DFT results

| Formula | Symmetry | Case | Method | Remark | Result |
|---|---|---|---|---|---|
| bismuth sulfobromide (BiSBr) | P2₁/m, monoclinic | -1.6% (100) biaxial strain | rVV10 | - | strain-induced change in total energy 2.082 meV per atom; average of the two in-plane principal stresses (tension taken as positive) -0.698 GPa |
| NaBC | P6₃/mmc, hexagonal | (0001) in-plane biaxial strain of +3%, no out-of-plane cell relaxation | r2SCAN | - | strain-induced change in total energy 28.50 meV per atom; average of the two in-plane principal stresses (tension taken as positive) 15.05 GPa |
| Sr₂TeI₂ | P3̄m1, trigonal | +2% (0001) biaxial strain | PET-MAD-S 1.6+D3(BJ) (machine-learned potential) | - | strain-induced change in total energy 3.378 meV per atom; average of the two in-plane principal stresses (tension taken as positive) 0.649 GPa |
| Rb3Al2GaBi3H3 | R3 | +1% uniaxial strain along [1-100] | r2SCAN | - | strain-induced change in total energy 0.419 meV per atom; uniaxial tensile stress (negative in compression) 0.476 GPa |
| Bi2SiO5 | Cmc21 | -1% uniaxial strain along [100] | PBEsol | - | strain-induced change in total energy 0.421 meV per atom; uniaxial tensile stress (negative in compression) -0.972 GPa |
| ScAl5N6 | P3m1 | +1.5% biaxial strain in the (0001) plane | PET-OMAD-S (machine-learned potential) | - | strain-induced change in total energy 5.418 meV per atom; average of the two in-plane principal stresses (tension taken as positive) 5.131 GPa |
| CaY₂SnO₆ | R3, rhombohedral | +1.5% (101̄0) biaxial strain | PBEsol | - | strain-induced change in total energy 3.854 meV per atom; average of the two in-plane principal stresses (tension taken as positive) 2.979 GPa |
| zirconium dialuminide (ZrAl₂) | P6/mmm, hexagonal | -3% [11̄00] uniaxial strain | SCAN | doubtful | strain-induced change in total energy 10.22 meV per atom |
| PbCdSnS3 | P3m1 | -1.5% biaxial strain in the (0001) plane | LDA | - | strain-induced change in total energy 3.240 meV per atom; average of the two in-plane principal stresses (tension taken as positive) -1.522 GPa |
| 2H-silver aluminate | - | +0.75% [11̄00] uniaxial strain | OFR2 | - | strain-induced change in total energy 0.470 meV per atom; uniaxial tensile stress (negative in compression) 1.966 GPa |
| SnSi2 | Imma | -1.5% biaxial strain in the (001) plane | MACE-MPA-0 (machine-learned potential) | - | strain-induced change in total energy 2.807 meV per atom; average of the two in-plane principal stresses (tension taken as positive) -1.222 GPa |
| Sc₂InN₃ | P3̄m1, trigonal | +0.5% [0001] uniaxial strain | rSCAN | - | strain-induced change in total energy 0.313 meV per atom; uniaxial tensile stress (negative in compression) 1.732 GPa |
| Si₄C₃Ge | Pmm2, orthorhombic | (001) in-plane biaxial strain of +2%, no out-of-plane cell relaxation | PET-MAD-S 1.6 (machine-learned potential) | - | strain-induced change in total energy 11.41 meV per atom; average of the two in-plane principal stresses (tension taken as positive) 7.106 GPa |
| In₃Al₂GaSb₆ | P31m, trigonal | +0.75% (0001) biaxial strain | SevenNet-0 (machine-learned potential) | - | strain-induced change in total energy 0.709 meV per atom; average of the two in-plane principal stresses (tension taken as positive) 0.464 GPa |
| SrAl2O4 | C2 | -1.5% biaxial strain in the (010) plane | PET-OMat-S (machine-learned potential) | - | strain-induced change in total energy 3.055 meV per atom; average of the two in-plane principal stresses (tension taken as positive) -2.297 GPa |
| ordered Mg₀.₅Zn₀.₅S₀.₇₅Te₀.₂₅ | R3m, rhombohedral | +0.75% (0001) biaxial strain | PBEsol | - | strain-induced change in total energy 0.850 meV per atom; average of the two in-plane principal stresses (tension taken as positive) 0.781 GPa |
| Cs2LiAuF6 | I4/mmm | +2.25% shear strain between [110] and [001] | PBEsol | - | strain-induced change in total energy 0.410 meV per atom; shear stress σs 0.337 GPa |
| HgSc₄As₄Se | R3m, rhombohedral | -1.5% [112̄0] uniaxial strain | r2SCAN | - | strain-induced change in total energy 0.635 meV per atom; uniaxial tensile stress (negative in compression) -0.484 GPa |
| rhombohedral potassium niobate | R3m, rhombohedral | +3% [112̄0] uniaxial strain | BLYP | - | strain-induced change in total energy 2.070 meV per atom; uniaxial tensile stress (negative in compression) 2.405 GPa |
| CdI2-type hafnium disulfide | - | +1.5% (0001) biaxial strain | LDA | - | strain-induced change in total energy 4.611 meV per atom; average of the two in-plane principal stresses (tension taken as positive) 2.505 GPa |
| magnesium germanium nitride (MgGeN₂) | R3m, rhombohedral | uniaxially strained by +1% along [0001], zero transverse strain | TPSS | - | strain-induced change in total energy -0.100 meV per atom; uniaxial tensile stress (negative in compression) 2.995 GPa |
| niobium diphosphide (NbP₂) | C2/m, monoclinic | -0.5% (001) biaxial strain | HSEsol | - | strain-induced change in total energy 0.794 meV per atom; average of the two in-plane principal stresses (tension taken as positive) -1.728 GPa |
| ZnPbSn₂P₃Sb | P1, triclinic | -0.5% (100) biaxial strain | PET-OMAD-S (machine-learned potential) | - | strain-induced change in total energy 0.275 meV per atom; average of the two in-plane principal stresses (tension taken as positive) -0.230 GPa |
| BAl₂N₃ | Cc, monoclinic | +1% (100) biaxial strain | r2SCAN | - | strain-induced change in total energy 3.208 meV per atom; average of the two in-plane principal stresses (tension taken as positive) 5.735 GPa |
| SrSbBiO₆ | P312, trigonal | -1.5% [112̄0] uniaxial strain | PET-OMat-S (machine-learned potential) | - | strain-induced change in total energy 1.402 meV per atom; uniaxial tensile stress (negative in compression) -1.840 GPa |
| Ga3AlAs2Sb2 | Pmm2 | +0.8% biaxial strain in the (100) plane | r2SCAN | - | strain-induced change in total energy 1.388 meV per atom; average of the two in-plane principal stresses (tension taken as positive) 1.066 GPa |
| Nb₂CuCS₂ | P3m1, trigonal | -0.5% (112̄0) biaxial strain | PET-OMat-S (machine-learned potential) | - | strain-induced change in total energy 0.686 meV per atom; average of the two in-plane principal stresses (tension taken as positive) -1.438 GPa |
| MgCd₂Be₂Te₅ | I4̄m2, tetragonal | +3.38% shear, axes [001] and [110] | PET-OMat-S (machine-learned potential) | - | strain-induced change in total energy 2.312 meV per atom; shear stress σs 0.712 GPa |
| Zn₃In₂O₆ | R3m, rhombohedral | (0001) in-plane biaxial strain of +3%, no out-of-plane cell relaxation | LDA | - | strain-induced change in total energy 25.49 meV per atom; average of the two in-plane principal stresses (tension taken as positive) 10.12 GPa |
| LiSO3F | C2/m | +1.5% biaxial strain in the (001) plane | rVV10 | - | strain-induced change in total energy 0.944 meV per atom; average of the two in-plane principal stresses (tension taken as positive) 0.777 GPa |
| CaPdAlSi2 | I-4m2 | +2.4% biaxial strain in the (100) plane | SevenNet-l3i5 (machine-learned potential) | - | strain-induced change in total energy 9.502 meV per atom; average of the two in-plane principal stresses (tension taken as positive) 3.442 GPa |
| ordered Ge₀.₅Si₀.₅C | P6̄m2, hexagonal | uniaxially strained by +1.5% along [11̄00], zero transverse strain | PET-OMAD-S+D3(BJ) (machine-learned potential) | - | strain-induced change in total energy 4.534 meV per atom; uniaxial tensile stress (negative in compression) 6.935 GPa |